Calculated properties

We ran r²SCAN+rVV10 on single Mo atom on free-standing monolayer 1H-WSe2 with a V_WSe3 vacancy complex (one W and three neighbouring Se, cut from the upper face) (as adsorbed, bottom-side approach) (remark: this method missed its lab check) and found that its z coordinate relative to the sheet's mid-plane is -0.77 Å. When Ni adatom on a free-standing 1T-TiS2 monolayer containing a single top-layer S vacancy (landing site when arriving from above) is calculated with r²SCAN+rVV10 (remark: this method missed its lab check), the z coordinate relative to the sheet's mid-plane is 0.91 Å. When one Ti atom on a substrate-free InSe single layer with an isolated Se vacancy in the uppermost Se plane (transition state for permeation through the layer) is calculated with r²SCAN+rVV10, the z coordinate relative to the sheet's mid-plane is 1.98 Å, the electrons lost by Ti according to Bader charge analysis is 1.19 e, the Hirshfeld moment on Ti is 1.42 Bohr magnetons, the total magnetisation is 2 Bohr magnetons, the shortest Ti–Se interatomic distance is 2.40 Å and the shortest Ti–In interatomic distance is 2.73 Å. When one Ag atom on free-standing monolayer 1H-MoS2 with two neighbouring S vacancies in the upper face (at the transition state for passing through) is calculated with r²SCAN+rVV10, the z coordinate relative to the sheet's mid-plane is 0.44 Å, the electrons lost by Ag according to Bader charge analysis is 0.05 e, the Hirshfeld moment on Ag is 0.04 Bohr magnetons, the total magnetisation is 1 Bohr magnetons, the shortest Ag–S interatomic distance is 2.45 Å and the shortest Ag–Mo interatomic distance is 2.60 Å.